Compound & Symmetry & Theory & Result \\
\hline
Nb2Pd3Cu & P4/mmm & r²SCAN & field gradient Vzz (Nb) -0.94 ×10²¹ V/m²; field gradient's asymmetry (Nb) 0.00; quadrupole coupling size (Nb) 7.30 MHz; highest NQR line (Nb) 1.22 MHz; field gradient Vzz (Cu) 0.12 ×10²¹ V/m²; field gradient's asymmetry (Cu) 0.00 \\
Co2HfGa & P4/mmm & r²SCAN & field gradient Vzz (Co) -3.38 ×10²¹ V/m²; field gradient's asymmetry (Co) 0.20; quadrupole coupling size (Co) 34.3 MHz; highest NQR line (Co) 7.32 MHz; field gradient Vzz (Hf) -1.10 ×10²¹ V/m²; field gradient's asymmetry (Hf) 0.00 \\
Rb2CdCl3F & Immm & r²SCAN+rVV10 & field gradient Vzz (F) 9.68 ×10²¹ V/m²; field gradient's asymmetry (F) 0.07 \\
Li2YCl5 & Cmcm & r²SCAN+rVV10 & field gradient Vzz (Li) -0.019 ×10²¹ V/m²; field gradient's asymmetry (Li) 0.43; quadrupole coupling size (Li) 0.019 MHz; highest NQR line (Li) 0.010 MHz; field gradient Vzz (Y) -4.93 ×10²¹ V/m²; field gradient's asymmetry (Y) 0.80 \\
BiRhO3 & Cmcm & r²SCAN & field gradient Vzz (Bi) -30.9 ×10²¹ V/m²; field gradient's asymmetry (Bi) 0.13; quadrupole coupling size (Bi) 315 MHz; highest NQR line (Bi) 52.4 MHz; field gradient Vzz (Rh) -4.48 ×10²¹ V/m²; field gradient's asymmetry (Rh) 0.53 \\
Mn3FeO8 & R-3m & r²SCAN+U+rVV10 & field gradient Vzz (Mn) 2.21 ×10²¹ V/m²; field gradient's asymmetry (Mn) 0.31; quadrupole coupling size (Mn) 17.6 MHz; highest NQR line (Mn) 5.18 MHz; field gradient Vzz (Fe) 19.3 ×10²¹ V/m²; field gradient's asymmetry (Fe) 0.11 \\
Ba8RhAg2 & C2/m & r²SCAN+rVV10 & field gradient Vzz (Rh) -2.52 ×10²¹ V/m²; field gradient's asymmetry (Rh) 0.46; field gradient Vzz (Ag) 6.91 ×10²¹ V/m²; field gradient's asymmetry (Ag) 0.04 \\
BaCa2(AsO4)2 & R-3 & r²SCAN & field gradient Vzz (Ba) -17.4 ×10²¹ V/m²; field gradient's asymmetry (Ba) 0.00; quadrupole coupling size (Ba) 99.2 MHz; highest NQR line (Ba) 49.6 MHz; field gradient Vzz (Ca) 0.46 ×10²¹ V/m²; field gradient's asymmetry (Ca) 0.00 \\
C18H14AuCl2PS & P-1 & r²SCAN+rVV10 & field gradient Vzz (P) 3.59 ×10²¹ V/m²; field gradient's asymmetry (P) 0.29; field gradient Vzz (S) -21.7 ×10²¹ V/m²; field gradient's asymmetry (S) 0.57; quadrupole coupling size (S) 36.3 MHz; highest NQR line (S) 19.1 MHz \\
Y2InC & R-3m & r²SCAN & field gradient Vzz (C) 0.52 ×10²¹ V/m²; field gradient's asymmetry (C) 0.00 \\
Bi2InO4Cl & P4/mmm & r²SCAN & field gradient Vzz (Cl) 1.44 ×10²¹ V/m²; field gradient's asymmetry (Cl) 0.00; quadrupole coupling size (Cl) 2.85 MHz; highest NQR line (Cl) 1.43 MHz \\
SrCa5Cd4 & P4/mmm & r²SCAN & field gradient Vzz (Sr) -2.49 ×10²¹ V/m²; field gradient's asymmetry (Sr) 0.00; quadrupole coupling size (Sr) 18.4 MHz; highest NQR line (Sr) 3.06 MHz \\